Calculated properties

In4Se3S in P3m1 by PBEsol+D3(BJ) => direction-averaged hole mass m$_h$ (harmonic mean) 0.134 mₑ
Sc3Ti2N3O4 in I-4m2 by DFT-LDA => direction-averaged hole mass m$_h$ (harmonic mean) 0.356 mₑ
W2Se3S in Cm, +3% biaxial strain in the (100) plane by DFT-LDA => direction-averaged hole mass m$_h$ (harmonic mean) 0.641 mₑ, energy relative to the unstrained structure 25.17 meV per atom, average of the two in-plane principal stresses (tension taken as positive) 6.990 GPa
BaSrZrGeO$_6$ in F$\bar{4}$3m by GGA-PBEsol (remark: doubtful) => direction-averaged hole mass m$_h$ (harmonic mean) 1.159 mₑ